Computed values

- Zr2In3 [P4/m, no. 83]: r2SCAN meta-GGA bulk modulus 94 GPa
- TlTbTe2 [R-3m, no. 166]: r²SCAN+rVV10 D_calc 7.52 g/cm3, decomposition energy ΔEd (compound minus competing phases) -53 meV/atom; vs experiment: density 7.31 g/cm³ (α-NaFeO2 type, X-ray density)
- Hf2Ni7 [C2/m]: r2SCAN meta-GGA shear modulus μ 85 GPa, E 226 GPa
- AgCdInS3 [P2_1, no. 4], elements: metals: r2SCAN meta-GGA lowest formation energy of an AB + BA antisite defect pair 0.25 eV
- V3MoO6 [R3, no. 146], start: r²SCAN+U: DFT (r²SCAN+U) Eg (r2SCAN+U starting point of G0W0) 0.72 eV
- PrPt2In6Sn [I4/mmm, no. 139], (103) surface: RPBE surface energy σ 0.58 J/m²
- hafnium titanate [P2_12_12, no. 18]: HSE06 hybrid DFT (remark: without LO-TO splitting) highest optical phonon frequency at Γ 810 1/cm
- Ti4In2CN [P-3m1, no. 164], (10-10) surface, slab: large: r2SCAN meta-GGA hydrogen adsorption energy calculated with the r²SCAN functional -0.61 eV